First-principles data

We ran GFN1-xTB (tight binding) on a neutral Se vacancy (next to 3 Nb) in NbMoS2Se2 [P3m1] (24-atom cell) (remark: doubtful: it relaxed to a cell whose proportions differ from the given one's by over 8%) and found that its density of states within about 0.4 eV of the Fermi energy is 0.502 states/eV per atom.
We ran DFT (r2SCAN) on iron on the gallium site (4-fold site) in GaAlNAs [#156] (1 in 8) and found that its density of states within about 0.4 eV of the Fermi energy is 0.133 states/eV per atom, its spin polarization near EF is -19.13 %, its net magnetic moment of the simulation cell (spin only) is 2.958 μB and its highest spin magnetic moment among all atomic sites is 2.556 μB.
We ran MS2 on Hf2TiN3 [R32] and found that its density of states within about 0.4 eV of the Fermi energy is 0.663 states/eV per atom.
When zinc on the aluminum site in MoAlSi [#153] (1 in 9) is calculated with MS2, the density of states within about 0.4 eV of the Fermi energy is 0.416 states/eV per atom.
When selenium on the nitrogen site in HfZrN₂ [#187] (5.56% Se) is calculated with DFT-PBEsol, the density of states within about 0.4 eV of the Fermi energy is 0.260 states/eV per atom.
When bismuth on the tin site (next to 4 Ge) in Sn₂PbSiGe₄ [#6] (25% Bi) is calculated with DFT (r2SCAN), the density of states within about 0.4 eV of the Fermi energy is 0.256 states/eV per atom.
We ran DFT (LDA) on PdSbTe [#198] and found that its density of states within about 0.4 eV of the Fermi energy is 0.447 states/eV per atom.
When a neutral vacant silicon site in BaLaAl₂Si₂ [#191] (36-atom cell) is calculated with PW91, the density of states within about 0.4 eV of the Fermi energy is 0.534 states/eV per atom.
We ran r2SCAN+rVV10 on I substituting for Se (next to 3 Mo) in TaMoSe4 [P-6m2] (1 in 16) (remark: doubtful: the average over energy may be far from the value at the Fermi level itself, and can even change the other way) and found that its density of states within about 0.4 eV of the Fermi energy is 0.414 states/eV per atom.
We ran DFT (r2SCAN) on B substituting for C in Si2CGe [R3m] (1 in 16) and found that its density of states within about 0.4 eV of the Fermi energy is 0.143 states/eV per atom.
We ran DFT-PBEsol on Hf₃W₃Mo₂N₈ [#6] and found that its density of states within about 0.4 eV of the Fermi energy is 0.275 states/eV per atom.
When a neutral vacant tellurium site (site 3 of 3) in Mo₂SeTe₃ [#11] (24-atom cell) is calculated with rev-vdW-DF2, the density of states within about 0.4 eV of the Fermi energy is 0.403 states/eV per atom.
When WV6N7 [R-3] is calculated with DFT-PBEsol, the density of states within about 0.4 eV of the Fermi energy is 0.679 states/eV per atom.
We ran DFT (LDA) on a neutral interstitial fluorine atom in PtSeTe [#156] (27-atom cell) and found that its density of states within about 0.4 eV of the Fermi energy is 0.297 states/eV per atom.
We ran DFT (r2SCAN) on a neutral selenium-on-tin antisite defect (next to 2 S and 4 Se) in TiSn₃S₄Se₄ [#12] (24-atom cell) (remark: doubtful: the average over energy may be far from the value at the Fermi level itself, and can even change the other way) and found that its density of states within about 0.4 eV of the Fermi energy is 0.116 states/eV per atom.
We ran DFT (r2SCAN) on carbon on the nitrogen site in rocksalt HfN (1 in 16) and found that its density of states within about 0.4 eV of the Fermi energy is 0.285 states/eV per atom.
When a neutral copper-on-tellurium antisite defect in pyrite-type CuTe₂ (24-atom cell) is calculated with DFT-PBE, the density of states within about 0.4 eV of the Fermi energy is 0.541 states/eV per atom.
When zirconium on the titanium site in TiNbSi₄ [#22] (1 in 6) is calculated with DFT (r2SCAN), the density of states within about 0.4 eV of the Fermi energy is 0.255 states/eV per atom.
When a neutral tungsten-on-ruthenium antisite defect in WRu [#187] (36-atom cell) is calculated with DFT (r2SCAN), the density of states within about 0.4 eV of the Fermi energy is 0.881 states/eV per atom.
When chlorine on the selenium site (site 6 of 6) in SnPt₃S₂Se₆ [#156] (4.17% Cl) is calculated with r2SCAN+D3(BJ), the density of states within about 0.4 eV of the Fermi energy is 0.139 states/eV per atom.
We ran RPBE on neutral interstitial tantalum in Hf₃TaTi₄Si₈ [#6] (32-atom cell) and found that its density of states within about 0.4 eV of the Fermi energy is 0.418 states/eV per atom.
When oxygen on the nitrogen site (site 1 of 2) in Zr₂NbCN₂ [#44] (10% O) is calculated with DFT (r2SCAN), the density of states within about 0.4 eV of the Fermi energy is 0.332 states/eV per atom.
We ran DFT-PBE on zinc on the titanium site in B2 RuTi [#221] (12.5% Zn) and found that its density of states within about 0.4 eV of the Fermi energy is 0.375 states/eV per atom.
When a two-dimensional (2D) nanosheet of ReWS₄ is calculated with DFT-PBEsol, the density of states within about 0.4 eV of the Fermi energy is 0.392 states/eV per atom and the highest zone-center phonon frequency of the computed cell is 395.8 cm⁻¹.
We ran DFT (r2SCAN) on ZrPtSiGe [#31] and found that its density of states within about 0.4 eV of the Fermi energy is 0.371 states/eV per atom.
We ran DFT (LDA) on copper on the germanium site (site 1 of 2) in SnGe₂Sb₂Te₆ [#8] (1 in 6) and found that its density of states within about 0.4 eV of the Fermi energy is 0.190 states/eV per atom.
When a neutral gallium-on-nitrogen antisite defect (site 3 of 4) in Ga₃N₂P [#156] (36-atom cell) is calculated with DFT-PBEsol (remark: doubtful), the density of states within about 0.4 eV of the Fermi energy is 0.193 states/eV per atom.
When Sn₂Ge₃Si₃ [#1] is calculated with DFT-PBEsol, the density of states within about 0.4 eV of the Fermi energy is 0.070 states/eV per atom.
We ran DFT-PBEsol on O substituting for N in TaNbCN [R3m] (14.3% O) and found that its density of states within about 0.4 eV of the Fermi energy is 0.316 states/eV per atom.
We ran DFT-PBEsol on nitrogen on the carbon site (site 1 of 6) in NbSiC₂ [#156] (5.56% N) and found that its density of states within about 0.4 eV of the Fermi energy is 0.198 states/eV per atom.
When a neutral vacant iridium site in IrCoCu₂Al₄ [#35] (32-atom cell) is calculated with DFT (r2SCAN) (remark: doubtful: the average over energy may be far from the value at the Fermi level itself, and can even change the other way), the density of states within about 0.4 eV of the Fermi energy is 0.187 states/eV per atom.
We ran rev-vdW-DF2 on CaCu5-type LaCu₅ and found that its density of states within about 0.4 eV of the Fermi energy is 0.614 states/eV per atom.